Computed values

* bare hexagonal La2O3(0001) surface, N atom (in C6H18HfN3; bonded to 2 C and Hf; one of 2 alike) of the adsorbed product of the step Hf(NMe2)4 → Hf(NMe2)3* + NMe2*, surface coverage 0.83 nm⁻²: HSE06 ΔSCF on r2SCAN+rVV10 geometries (remark: its lab check passed, but had no case like this; the product may have lower forms; a little less sure, as it converged slowly) core-level N 1s binding energy (from the vacuum level of the adsorbate-free surface, calibrated to one measured line) 401.51 eV
* α-cristobalite SiO2(101) with 4.9 single silanols per nm², band of the O-H stretch of OH bonded to Si (the higher in wavenumber of 2 such; one mode per cell) at the reacting site after the step O-Hf(C5H5)(NMe2)2* → O-HfH(C5H5)(NMe2)* + MeN=CH2 (earlier: HfCp(NMe2)3 binds at O-H and loses NMe2 as HNMe2), 1.6 nm² cell: r2SCAN+rVV10 (remark: such values missed their lab check in r2SCAN+rVV10; the product may have lower forms) harmonic wavenumber 3541 cm-1, anharmonic wavenumber (Morse estimate) 3305 cm-1, harmonic wavenumber with D in place of H 2581 cm-1
* Si0.5Ge0.5(100)-(2×1):H surface (one H per dimer atom), reaction Si-H* + WF6 → Si-WF5* + HF (ligand exchange on a hydrogen-ended surface), lateral cell area of 1.22 nm²: transition-state theory on HSE06-D3(BJ)//r2SCAN+rVV10 (remark: not checked against measurements; a higher saddle may lie on the way; one random arrangement of the alloy) log10 of the rate of crossing the barrier in s⁻¹ (from the gas at 1 Torr, per free site, 100 °C) -17.2, log10 of the rate of crossing the barrier in s⁻¹ (from the gas at 1 Torr, per free site, 200 °C) -13.2, log10 of the rate of crossing the barrier in s⁻¹ (from the gas at 1 Torr, per free site, 300 °C) -10.6, log10 of the rate of crossing the barrier in s⁻¹ (from the gas at 1 Torr, per free site, 400 °C) -8.7, log10 of the rate constant of crossing the barrier in s⁻¹ (from the adsorbed state, 100 °C) -11.4, log10 of the rate constant of crossing the barrier in s⁻¹ (from the adsorbed state, 200 °C) -6.4
* 2H-WSe2, substitutional Pt on the W site, under the most favourable growth conditions for the dopant, Δμ_Pt = -1.33 eV and Δμ_W = -1.83 eV relative to the elemental phases: r2SCAN+rVV10 with HSE06 band edges (remark: the defect may not keep this charge in a larger cell; not checked against measurements) formation energy with Fermi level at valence band top (charge -3) 7.25 eV, formation energy with Fermi level at valence band top (charge -4) 9.18 eV
* gas-phase reaction Ge(dmamp)2 + H2O → Ge(OH)(dmamp) + Hdmamp, dmamp: 1-dimethylamino-2-methyl-2-propoxo: r2SCAN-D4//PBE0-D3(BJ) (remark: not checked against measurements; the barrier from the reactants' complex may be much higher) activation enthalpy at 298 K (one step, from separated reactants) 49.2 kJ/mol
* amorphous MoO3, OH coverage 4.1 nm⁻² (native MoOx model), reaction O-H* + Hf(NMe2)4 → O-Hf(NMe2)3* + HNMe2 (Hf(NMe2)4 = tetrakis(dimethylamido)hafnium) at a full inhibitor layer of acetic acid (bound by AcOH + OH* → C2H3O2* + H2O; 4.1 per nm²), less one molecule per cell,, slab cell with a surface area of 1.46 nm²: rev-vdW-DF2//r2SCAN+rVV10 (remark: not checked against measurements; a structure isn't fully relaxed; from a constrained structure, not a true saddle; its electronic state is in doubt; one patch of a glass that a learned potential made; the reference layer relaxed to a lower form; the true top may be higher) activation barrier (from the adsorbed state) 0.15 eV
* gas-phase conversion of NbF5 to NbClF4 via protonolysis by HCl with release of HF: r2SCAN-D4//ωB97X-D3(BJ) (remark: the same calculation in ωB97M-V missed its lab check on activation energies; the saddle lies below the separated products) activation enthalpy at 298 K (from separated reactants, singlet path) 13.8 kJ/mol
* an extra Si atom in amorphous MoN, relaxed from the largest voids, mean over sites: r2SCAN (remark: not checked against measurements; a learned potential made the glass) solution energy (against bulk Si) -0.16 eV
* In-Ga-Zn oxide (amorphous, 4:1:1 metal atomic ratio), O atom (bonded to 2 In and 1 Ga at 1.86 to 2.12 Å), no defects, quench #1: r2SCAN with semicore states (remark: such values missed their lab check; a learned potential made the glass) quadrupole coupling C_Q of ¹⁷O 4.95 MHz
* isolated Al adatom at a close-packed step edge of Cu(100): r2SCAN+rVV10 distance to the nearest Cu atom (at the step's foot) 2.44 Å, Bader charge (at the step's foot) 1.08 e, magnitude of its Hirshfeld spin moment (at the step's foot) 0.00 μB
* La1 Si2 [I41/amd, #141], La vacancy: RPBE (remark: the same calculation in r2SCAN missed its lab check on diffusion in compounds; a lower path may exist) migration barrier (in the basal plane) 3.07 eV, activation energy of diffusion, formation plus migration (in the basal plane, stoichiometric crystal at 300 °C) 3.79 eV, migration barrier (along c) 3.07 eV, activation energy of diffusion, formation plus migration (along c, stoichiometric crystal at 300 °C) 3.79 eV
* Cl on O's site in amorphous In-Zn oxide (In:Zn = 2:1), at an O site originally bonded to In at 2.11 Å, In at 2.14 Å, In at 2.16 Å, Zn at 2.39 Å, Fermi level at the conduction band minimum, against ½Cl2 and ½O2: DD-PBE0 (remark: a learned potential made the glass; not checked against measurements; one site in one model; includes a lasting rearrangement of the glass) formation energy (charge -1) 2.32 eV
* gaseous diisopropylamine (HNiPr2), C atom (bonded to 3 H and C; one of 4 alike), isolated molecule: r2SCAN on r2SCAN+rVV10 geometries Bader charge of C (ground state) -0.01 e, Bader charge of C (with the core hole, counting its charge) -1.11 e
* amorphous In-Ga-Zn oxide (In:Ga:Zn = 3:1:1), O atom (bonded to 2 In and 2 Zn; to 1 In, 1 Ga and 1 Zn without the defect; 2.91 Å from the defect) at interstitial H (charge -1; as a hydroxyl; nearest metals Zn at 2.3 Å, Zn at 2.4 Å, Ga at 2.5 Å, Ga at 2.6 Å and In at 2.6 Å): r2SCAN (remark: such values missed their lab check; a learned potential made the glass; it may ionize in a larger cell; metals trap two of the electrons, and in HSE06 such forms are almost never as stable as charge +1) quadrupole coupling C_Q of ¹⁷O -3.31 MHz, field-gradient asymmetry η 0.84
* monoclinic HfO2, vacancy on the O sublattice, fourfold O site, neutral, 1e20 defects/cm³, axes a < b < c: r2SCAN + T-matrix and Boltzmann transport (remark: this method missed its lab check; the host's anharmonic force constants fit less well than usual; a lower structure may have been missed; this charge state may not be the stable one) lattice thermal conductivity at 300 K (along a) 12.5 W/(m K), lattice thermal conductivity at 300 K (along b) 13.7 W/(m K), lattice thermal conductivity at 300 K (perpendicular to a and b) 10.6 W/(m K)
* H3PO4 attack on a GaCl2(H2O)-PH2 cluster representing GaP with Ga–P bond rupture in aqueous medium, 3 added explicit waters, c(etchant) = 1 mol/L, via initial addition of the new group to the metal: LC-ωPBE-D3(BJ)/SMD//B3LYP-D4 (remark: this method missed its lab check; includes the metal's uptake of water; the metal may hold too few waters) Gibbs energy of the reactant complex relative to the separated reactants (25 °C) 2.5 kJ/mol, Gibbs energy of the first transition state relative to the separated reactants (Ga-O forms, 25 °C) 42.5 kJ/mol, Gibbs energy of the first intermediate relative to the separated reactants (with the bond whole and a new group other than water on the metal, 25 °C) -20.1 kJ/mol, Gibbs energy of the second transition state relative to the separated reactants (2 H transfers, 25 °C) 14.9 kJ/mol, Gibbs energy of the second intermediate relative to the separated reactants (with the bond whole and a new group other than water on the metal, 25 °C) -23.8 kJ/mol, Gibbs energy of the third transition state relative to the separated reactants (Ga-P breaks, 25 °C) -4.1 kJ/mol